Simulation summary

Calculations on the gas-phase reaction [Y(OtBu)3]2 → 2 Y(OtBu)3 with r2SCAN-D4//PBE0-D3(BJ) (remark: not checked against measurements) yield a dissociation enthalpy ΔH at 298 K of 291.5 kJ/mol.
Calculations on the gas-phase reaction [GeMe2]2 → 2 GeMe2 with ωB97M(2)//PBE0-D3(BJ) (remark: not checked against measurements; a structure keeps a stray imaginary mode) yield a dissociation enthalpy ΔH at 298 K of 150.1 kJ/mol.
With PBE0-D3(BJ), we obtain for the gas-phase reaction [SnMe2]2 → 2 SnMe2 a dissociation enthalpy ΔH at 298 K of 129.0 kJ/mol and a ΔS(298 K, 1 bar) for the reaction of 157 J/(mol K).